Simulation summary

| Formula | System | Method | Remark | Result |
|---|---|---|---|---|
| reaction W(CH3)6* → W(CH3)5* + CH3* on Si-terminated tetragonal WSi2(112) precovered with 4.8 CH3 per nm² | periodic surface cell of 1.24 square nanometres | rev-vdW-DF2 | this method missed its lab check on clean surfaces' barriers; the layer rearranges into a higher form than its reference, and a lower one may exist | activation barrier from the adsorbed reactant 1.13 eV; energy of the transition state relative to the gas-phase reactant 0.78 eV; energy of the transition state less that on the clean surface, both relative to the gas 1.26 eV |
| the reaction HN(CH3)2* → N(CH3)2* + H* on Al/Ru-terminated RuAl(110) | - | rev-vdW-DF2 | this method missed its lab check | activation barrier from the adsorbed reactant 1.07 eV; energy of the transition state relative to the gas-phase reactant -0.21 eV |